DFT results

Q: What does PBEsol give for Nb replacing Mo in TaMo intermetallic (Cmmm, #65) (Nb doping level: 6.25%)?
A: The density of states within about 0.4 eV of the Fermi level is 0.735 states/eV per atom.

Task: estimate the r²SCAN result for ordered ZrMo0.5W1.5N3 (Cm, #8).
Answer: density of states within about 0.4 eV of the Fermi level 0.267 states/eV per atom and energy of mixing from ZrMo2N3 and ZrW2N3 in the Cmc21 structure -1.786 meV/atom

Task: estimate the SCAN result for Ba substituting for Sr in Sr2TiNbO6 (I4/m) (1 in 6).
Answer: density of states within about 0.4 eV of the Fermi level 0.217 states/eV per atom

Q: What does PBEsol give for Ag replacing Hg in mercury manganese oxide HgMnO3 (Pm-3m, #221) (Ag doping level: 12.5%) (remark: doubtful)?
A: The density of states within about 0.4 eV of the Fermi level is 0.429 states/eV per atom and the spin polarisation near the Fermi level is 68.30 %.

Task: estimate the PBEsol result for Ag at a substitutional site in osmium (Os) (P63/mmc, #194) (doped with 6.25% silver and biaxially strained by +1.5% in the (0001) plane).
Answer: density of states within about 0.4 eV of the Fermi level 0.728 states/eV per atom

Q: What does PBE give for Pb substituting for Zr in ZrTiN2 (R-3m) (14.3% Pb)?
A: The density of states within about 0.4 eV of the Fermi level is 0.366 states/eV per atom.

Q: What does LDA give for In replacing Si (site 1 of 5) in C5GeSi5Sn (P3m1, #156) (1-in-15 replacement)?
A: The density of states within about 0.4 eV of the Fermi level is 0.094 states/eV per atom.

Q: What does PBE give for Sn substituting for Hf (site 2 of 2) in Hf3Zr2N5 (C2/m) (1 in 9)?
A: The density of states within about 0.4 eV of the Fermi level is 0.288 states/eV per atom.

Task: estimate the r2SCAN+rVV10 result for Mo3Co3Ge2Si2 (Pm).
Answer: density of states within about 0.4 eV of the Fermi level 0.799 states/eV per atom

Q: What does LDA give for MgMn6Al2GaAs3 (P-6m2)?
A: The density of states within about 0.4 eV of the Fermi level is 0.787 states/eV per atom, the spin polarisation near the Fermi level is 14.93 % and the largest spin moment on one atom is 1.833 μB.

Task: estimate the r²SCAN result for CsBa3 intermetallic (Fm-3m, #225).
Answer: density of states within about 0.4 eV of the Fermi level 1.659 states/eV per atom, shear modulus (Hill average) 2.61 GPa, Young's modulus (Hill average) 6.80 GPa and Poisson's ratio (Hill average) 0.304

Q: What does r²SCAN give for calcium triphosphide (CaP3) (C2/m, #12)?
A: The density of states within about 0.4 eV of the Fermi level is 0.033 states/eV per atom.

Task: estimate the LDA result for ordered Al0.75Ga0.25Te0.5Se0.5 (C2, #5).
Answer: density of states within about 0.4 eV of the Fermi level 0.108 states/eV per atom

Q: What does PBEsol give for rock-salt ZrN (Fm-3m)?
A: The density of states within about 0.4 eV of the Fermi level is 0.313 states/eV per atom.

Task: estimate the r2SCAN+D3(BJ) result for Bi replacing Te (site 2 of 4) in MoSTe (Pm, #6) (Bi doping level: 25%).
Answer: density of states within about 0.4 eV of the Fermi level 0.436 states/eV per atom

Q: What does LDA give for Zn replacing Al (next to 6 Al and 6 Mg) in Mg3Al4 intermetallic (C2/m, #12) (Zn doping level: 8.33%) (remark: doubtful: the cells may differ in a second way, such as a distortion that only some of them made, so their differences needn't come from the stated change)?
A: The density of states within about 0.4 eV of the Fermi level is 0.392 states/eV per atom.

Q: What does PBEsol give for a neutral Cu-on-Fe antisite in CuFeSe2 (P-42m) (32-atom cell)?
A: The density of states within about 0.4 eV of the Fermi level is 0.467 states/eV per atom, the spin polarisation near the Fermi level is 14.20 %, the net spin moment of the cell is 3.262 μB and the largest spin moment on one atom is 2.784 μB.

Q: What does PBEsol+D3(BJ) give for In2Cu intermetallic (Fm-3m, #225) (remark: doubtful)?
A: The density of states within about 0.4 eV of the Fermi level is 0.318 states/eV per atom.

Q: What does GFN1-xTB (tight binding) give for a sheet of NbSe2?
A: The density of states within about 0.4 eV of the Fermi level is 0.987 states/eV per atom.

Q: What does PBEsol give for the zirconium copper silicide ZrCuSi2 (P4/nmm, #129) (biaxially strained by -1% in the ordered crystal's own (001) plane)?
A: The density of states within about 0.4 eV of the Fermi level is 0.342 states/eV per atom.

Task: estimate the PBEsol result for O replacing C (site 3 of 3) in hafnium carbide Hf8C5 (R-3m, #166) (1-in-10 replacement).
Answer: density of states within about 0.4 eV of the Fermi level 0.365 states/eV per atom

Task: estimate the rev-vdW-DF2 result for As substituting for S (next to 3 V) in ScVS2Se2 (P3m1) (1 in 8).
Answer: density of states within about 0.4 eV of the Fermi level 0.527 states/eV per atom

Task: estimate the r²SCAN result for a neutral Pb vacancy defect in lead titanium tantalum oxide Pb2TiTaO6 (P4/mmm, #123) (supercell of 30 atoms).
Answer: density of states within about 0.4 eV of the Fermi level 0.150 states/eV per atom

Task: estimate the SCAN result for Ru2Al3 intermetallic (I4/mmm, #139).
Answer: density of states within about 0.4 eV of the Fermi level 0.274 states/eV per atom

Task: estimate the PBE result for ordered Ta0.75Nb0.25C (R-3m, #166).
Answer: density of states within about 0.4 eV of the Fermi level 0.329 states/eV per atom

Q: What does AM05 give for a neutral Mo vacancy defect in titanium tantalum molybdenum silicide TiTaMo2Si8 (C222, #21) (supercell of 24 atoms)?
A: The density of states within about 0.4 eV of the Fermi level is 0.336 states/eV per atom.

Task: estimate the optB88-vdW result for Sb replacing Ir in pyrite-type iridium disulfide (Sb doping level: 12.5%).
Answer: density of states within about 0.4 eV of the Fermi level 0.634 states/eV per atom

Q: What does PBE give for As replacing S (next to 3 Mo) in MoS2Se2Ta (P3m1, #156) (-1.5% biaxial strain in the (0001) plane, 1/8 doping) (remark: doubtful)?
A: The density of states within about 0.4 eV of the Fermi level is 0.495 states/eV per atom.

Task: estimate the LDA result for the titanium niobium vanadium silicide Ti2NbVSi8 (C222, #21).
Answer: density of states within about 0.4 eV of the Fermi level 0.330 states/eV per atom

Task: estimate the r²SCAN result for Sr2Sc2CAs2 (P-6m2).
Answer: density of states within about 0.4 eV of the Fermi level 0.226 states/eV per atom

Task: estimate the LDA result for a neutral Ni vacancy defect (site 1 of 2) in cobalt nickel silicide CoNi3Si8 (Pmmm, #47) (supercell of 24 atoms).
Answer: density of states within about 0.4 eV of the Fermi level 0.264 states/eV per atom

Task: estimate the SCAN result for the cobalt nickel silicide Co3NiSi2 (Pm, #6).
Answer: density of states within about 0.4 eV of the Fermi level 0.483 states/eV per atom, spin polarisation near the Fermi level -18.06 % and largest spin moment on one atom 1.138 μB